{"compound": "BeZnSe2", "space_group": "I-42d", "method": "PBEsol+D3", "computed band gap [eV]": 2.4}
{"compound": "SnTeH2", "space_group": "R-3m, No. 166", "method": "LDA", "density of states within about 0.2 eV of the Fermi level [states/eV per atom]": 0.398}
{"compound": "BaMgPt2Zn", "space_group": "I-4m2, No. 119", "method": "r²SCAN", "density [g/cm³]": 9.473, "mean distance to the nearest neighbour [Å]": 2.787, "lattice constant a [Å]": 4.316, "lattice constant c [Å]": 11.61, "mean distance from the Zn site to its 4 nearest neighbours [Å]": 2.648}
{"compound": "Ge3As4", "space_group": "I-43d", "method": "r²SCAN", "density [g/cm³]": 5.303, "mean distance to the nearest neighbour [Å]": 2.473, "lattice constant a [Å]": 8.655, "mean distance from the Ge site to its 8 nearest neighbours [Å]": 3.114}
{"compound": "NaAgF2", "space_group": "P21/m", "system": "+2% uniaxial strain along [100], other dimensions held", "method": "r2SCAN+D3(BJ)", "energy relative to the unstrained cell [meV/atom]": 1.703, "uniaxial stress, positive in tension [GPa]": 2.006}
{"compound": "AgSnSb", "space_group": "F-43m, No. 216", "method": "HSE06", "remark": "without LO-TO splitting", "highest zone-center phonon [cm-1]": 107}
{"compound": "C2INO", "space_group": "P-1, No. 2", "method": "LDA", "remark": "without LO-TO splitting", "highest zone-center phonon [cm-1]": 2248}
{"compound": "Na2MgZrS4", "space_group": "P2/m, No. 10", "method": "r²SCAN", "mean distance from the S site to its 6 nearest neighbours [Å]": 2.728}
{"compound": "TiWMoIr", "space_group": "F-43m, No. 216", "method": "PET-OMat-S (machine-learned potential)", "shear modulus (Hill average) [GPa]": 100.3, "Young's modulus (Hill average) [GPa]": 264.6, "elastic constant C11 [GPa]": 379.7, "elastic constant C12 [GPa]": 176.4, "elastic constant C44 [GPa]": 99.40, "Poisson's ratio (Hill average)": 0.319}
{"compound": "Sn2PbSi5", "space_group": "Cmm2, No. 35", "method": "LDA", "remark": "without LO-TO splitting", "highest zone-center phonon [cm-1]": 434}
{"compound": "Al4SiC4", "space_group": "P63mc, No. 186", "system": "+1.5% isotropic strain within the (0001) plane", "method": "PBEsol", "remark": "without LO-TO splitting", "highest zone-center phonon [cm-1]": 892}
{"compound": "MgNi2In", "space_group": "P63/mmc, No. 194", "method": "SevenNet-0 (machine-learned potential)", "shear modulus (Hill average) [GPa]": 34.37, "Young's modulus (Hill average) [GPa]": 92.70, "elastic constant C11 [GPa]": 144.2, "elastic constant C12 [GPa]": 80.41, "elastic constant C13 [GPa]": 71.56, "elastic constant C33 [GPa]": 187.0}